Simulation summary

a-MoO3 with 4.1 OH/nm² (Mo native oxide model), reaction O-H* + Ru(dmbd)(CO)3 → O-Ru(CO)3(dmbd·H)* (Ru(dmbd)(CO)3 = tricarbonyl(2,3-dimethylbutadiene)ruthenium), lateral cell area 1.46 nm², under 10 Pa of gas by transition-state theory on r2SCAN+rVV10 (remark: this method missed its lab check on sticking probabilities; a lower path may exist; a structure isn't fully relaxed; one patch of a glass that a learned potential made; the path was followed in a higher electronic state) -> common logarithm of the rate coefficient for the reverse process (per second) at 250 °C 5.2
the gas-phase dissociative ionization e⁻ + SiH3CH2SiH2Me → CH3SiH2CH2SiH2⁺ (rearranged) + H + 2 e⁻, parent molecule: 1,3-disilabutane by r2SCAN-D4//ωB97X-D3(BJ) (remark: not checked against measurements) -> thermochemical threshold at 0 K 10.04 eV
sphalerite-structure AlN:(Zn,Ta) with 16.7 at.% Zn and 8.33 at.% Ta relative to all cations, σ = 0, single SQS configuration, Al36Zn8Ta4N48 by LDA (remark: not checked against measurements) -> ΔE relative to wurtzite 84.1 meV per formula unit
elementary step CH4* + * → CH3* + H* on Ir(111) by optB88-vdW//rev-vdW-DF2 (remark: not checked against measurements) -> ΔE of reaction with adsorbates at infinite separation -0.08 eV
interstitial H in amorphous In-Zn oxide (In:Zn = 5:1), 174-atom sample no. 5, Fermi level at the conduction band minimum, against ½H2 by r2SCAN (remark: a learned potential made the glass; not checked against measurements; the trap may ionise in a larger cell; includes a lasting rearrangement of the glass) -> ΔEf of OH adjacent to two trapped electrons at its lowest-energy site (q = -1) 0.09 eV
the third transition state in the aqueous cleavage of the Ge-O bond of Ge(OGeH3)(OH)2-OGeH3 (a cluster model of GeO2) by HF, 3 further explicit waters, etchant at 1 mol/L, associative path; at this point: Ge-O breaks by B3LYP-D4/C-PCM -> Ge(central)–O(leaving) bond length 2.633 Å, imaginary frequency magnitude 54 cm^-1
a Si dangling bond (backed by two N and one O) with added Cl near the interface of SiO2 on Si3N4, 0.7 Å into the amorphous Si3N4 from interface 2 by r2SCAN (remark: one site in one model; its depth differs with its charge; the site was built around H, so may be tight; a lower structure may be missing; not checked against measurements) -> Cl binding energy with EF at the valence band edge of a-Si3N4 (free-atom reference, positive = bound) 3.01 eV
aqueous conversion of [Co(C3H4N2)(OH)(H2O)4]⁺ (octahedral, quartet, ligand bound by 1 ring N, protonated at ring N) to [Co(C3H4N2)(OH)(H2O)3]⁺ (trigonal bipyramidal, quartet, ligand bound by 1 ring N, protonated at ring N), balanced by liquid water; ligand, in any protonation state: imidazole by LC-ωPBE-D3(BJ)/SMD//B3LYP-D4 with no outer waters (remark: not checked against measurements) -> change in standard Gibbs free energy at 25 °C -3.1 kJ/mol